Calculated properties

According to a mean-field microkinetic model on RPBE//rev-vdW-DF2 (worse than guessing on published processes), Rh growth on Rh(211) by thermal ALD, half-cycle A: Rh(CH2CHCH2)3, half-cycle B: H2 (doses: 10 Pa for 2 s then 100 Pa for 10 s, with 5 s purges) (remark: this model missed its lab check; every site acts as a step edge in the model; the precursor already loosens a ligand as it lands; the model has no sink for the precursor's carbon, so any that stays limits growth; no growth of Rh; that may be false, as this functional puts deposition too far uphill) has a net Rh growth per cycle (100 °C) of 0.028 atoms/nm².
According to r2SCAN, an O atom (bonded to 1 In, 1 Ga and 2 Zn; 3.09 Å from the defect) at interstitial H (charge -1; as H on metal; nearest metals Zn at 1.6 Å, Zn at 1.8 Å, Ga at 2.6 Å, Zn at 2.7 Å and In at 3.2 Å) in a-InGaZnO4 (remark: not checked against measurements; a learned potential made the glass; usually not the lowest form at this charge; without the cell's charged background, about 0.2 eV higher per unit of positive charge; with the core hole its sign may differ) has an initial-state O 1s binding-energy shift (relative to its element's mean in the defect-free film) of 0.58 eV and an initial-state O 1s binding-energy shift (relative to the same atom without the defect) of -0.09 eV.
According to detailed balance with unit sticking on rev-vdW-DF2, CH3NCH2 adsorbed on the N-terminated (10-11) surface of ε-TaN (remark: this method missed its lab check on binding energies) has a log10 of the desorption rate constant in s⁻¹ (200 °C) of -16.0, a log10 of the desorption rate constant in s⁻¹ (300 °C) of -10.1 and a log10 of the desorption rate constant in s⁻¹ (400 °C) of -6.0.
According to transition-state theory on optB88-vdW//r²SCAN+rVV10, the reaction Hf(NMe2)4 → Hf(NMe2)3* + NMe2* (Hf(NMe2)4 = tetrakis(dimethylamido)hafnium) at a full inhibitor layer of pyridine (bound by pyridine → C5H4N* + ½ H2; 4.7 per nm²), less one molecule per cell, on clean Cu(111) surface (supercell area 1.48 nm², p_gas = 10 Pa) (remark: not checked against measurements; from a constrained structure, not a true saddle; the final products' energy is unknown; the inhibitors move aside, over an unknown barrier; with estimated vibrations) has a log10 of the net rate per site in s⁻¹, ignoring competing reactions (150 °C) of -27.5, a log10 of the net rate per site in s⁻¹, ignoring competing reactions (250 °C) of -23.3 and a log10 of the net rate per site in s⁻¹, ignoring competing reactions (350 °C) of -20.4.
According to r²SCAN + SOC + Boltzmann transport with a constant mean free path, C14 WBe2 (structure optimized with r2SCAN) (remark: not checked against measurements) has a transverse orbital magnetoresistance Δρ/ρ (averaged over three axes, with field times mean free path at 100 T nm) of 2.1 %, a transverse orbital magnetoresistance Δρ/ρ (averaged over three axes, with field times mean free path at 1000 T nm) of 79 %, a longitudinal orbital magnetoresistance Δρ/ρ (averaged over three axes, with field times mean free path at 100 T nm) of 1.1 % and a longitudinal orbital magnetoresistance Δρ/ρ (averaged over three axes, with field times mean free path at 1000 T nm) of 24 %.
According to CCSD(T)//ωB97X-D3(BJ), the gas-phase atomization of GaI to Ga + I (remark: not checked against measurements) has a bond dissociation energy at 0 K of 3.37 eV.
At the r2SCAN level, interstitial H next to interstitial H in alpha-SnO [P4/nmm] (charge +2) shows a Bader charge of O (one atom 4.0 Å from the defect's centre) of -1.31 e, a Bader charge of Sn (one atom 4.4 Å from the defect's centre) of 1.34 e, a Bader charge of Sn (mean over 2 atoms 4.5 Å from the defect's centre) of 1.29 e, a Bader charge of Sn (one atom 4.7 Å from the defect's centre) of 1.31 e and a Bader charge of O (one atom 6.2 Å from the defect's centre) of -1.31 e.
At the DD-PBE0 level, interstitial H in amorphous In-Ga oxide (In:Ga = 1:5) (32 sampled sites that can trap electrons, Fermi level at the conduction band minimum) (remark: a learned potential made the glass) shows a share of sites whose stable charge is -1 of 75 % and a share of sites whose stable charge is +1 of 25 %.
According to optB88-vdW//rev-vdW-DF2, the reaction iPr-dad* → CH3CH(CH3)NCHCHNC(CH3)CH3* + H* on Ni/Si-terminated NiSi(111) (iPr-dad: 1,4-diisopropyl-1,4-diazabutadiene) (remark: the same calculation in rev-vdW-DF2 missed its lab check; the surface itself rearranges) has an activation barrier from the adsorbed reactant of 1.32 eV.
According to transition-state theory on rev-vdW-DF2//r²SCAN+rVV10, the reaction Mo(PhEt)2 → C16H19Mo* + H* (by C-H scission, on the surface's metal atoms; Mo(PhEt)2 = bis(ethylbenzene)molybdenum) at a full inhibitor layer of aniline (bound by aniline → C6H6N* + ½ H2; 4.5 per nm²), less one molecule per cell, on bare TiN(100) slab (supercell area 1.78 nm², p_gas = 10 Pa) (remark: not checked against measurements; other bonds change too; with estimated vibrations) has a Arrhenius activation energy of the reaction from the adsorbed state (250 °C) of 1.59 eV, a log10 of the rate constant of the reaction from the adsorbed state in s⁻¹ (250 °C) of -2.6 and a log10 of the reverse rate constant in s⁻¹ (250 °C) of 11.4.
According to B2GP-PLYP-D3(BJ)//ωB97X-D3(BJ), the CHFCN⁺ + H + 2e⁻ channel in electron ionization of gaseous CH2FCN (parent molecule: fluoroacetonitrile) (remark: this method's mean absolute error is over its lab check's limit) has a thermochemical threshold energy at 0 K of 13.64 eV.
According to r²SCAN-D4//ωB97X-D3(BJ), electron-impact cracking of CH2FCH=CH2 gas to CHFCHCH2⁺ + H + 2e⁻ (parent molecule: 3-fluoropropene) has a thermochemical threshold energy at 0 K of 11.24 eV.